Simulation summary

1. gas-phase reaction BMe2F → BMe2 + F: PBE0-D3(BJ) B-F internuclear distance to the outgoing ligand in the undissociated reactant 1.338 angstrom, overall Wiberg-Mayer bond order between the leaving ligand and the rest of the complex 1.00, relaxed force constant of the cleaved bond, before cleavage 609 N/m, QTAIM charge of the leaving ligand in the reactant -0.84 e, D_e (frozen fragment geometries) 703 kJ mol⁻¹
2. gas-phase reaction BFCl2 → BCl2 + F: PBE0-D3(BJ) B-F internuclear distance to the outgoing ligand in the undissociated reactant 1.310 angstrom, overall Wiberg-Mayer bond order between the leaving ligand and the rest of the complex 0.99, relaxed force constant of the cleaved bond, before cleavage 697 N/m, QTAIM charge of the leaving ligand in the reactant -0.83 e, D_e (frozen fragment geometries) 681 kJ mol⁻¹
3. gas-phase reaction BF2(OH) → BF(OH) + F: PBE0-D3(BJ) B-F internuclear distance to the outgoing ligand in the undissociated reactant 1.327 angstrom, overall Wiberg-Mayer bond order between the leaving ligand and the rest of the complex 0.94, relaxed force constant of the cleaved bond, before cleavage 656 N/m, QTAIM charge of the leaving ligand in the reactant -0.84 e, D_e (frozen fragment geometries) 696 kJ mol⁻¹